Computed values

polar Pca2_1 Hf$_{0.5}$Zr$_{0.5}$O$_2$(001) slab between the (110) faces of two tungsten electrodes shorted together, 8 cation planes thick, ordered alloy, bcc W strained to fit the film, abrupt single-domain model, polarization counted from cubic fluorite, with La in place of all the outermost cations and 1/2 O removed for each outermost cation at its top interface, polarized away from the top interface, at the interface that the polarization points toward | r2SCAN+rVV10 (remark: not checked against measurements) | number of contacts per unit area between film O and electrode W atoms: 8.8 per nm² | smallest interatomic separation between film-side O and electrode-side W: 2.01 Å | interatomic distance averaged over O(film)···W(electrode) contacts: 2.09 Å | number of contacts per unit area between film Zr and electrode W atoms: 15.1 per nm² | smallest interatomic separation between film-side Zr and electrode-side W: 2.83 Å | interatomic distance averaged over Zr(film)···W(electrode) contacts: 3.27 Å